First-principles data

Calculations on a bilayer of HfSSe (Se-Hf-S from the bottom) on GaSe with its upper layer shifted 5/12 of the cell's long diagonal from AbbA AcB stacking (stacking written bottom first, anion sites capitalized, strained to a common cell, AbbA BaC stacking sits at 1/3) with r2SCAN+rVV10 (remark: not checked against measurements) yield an E_rel (reference stacking: AbbA BaC) of 5.69 meV per unit cell, an interlayer spacing d (between the facing atomic planes) of 3.330 Å and a potential step (top vacuum minus bottom vacuum) of 43.2 mV.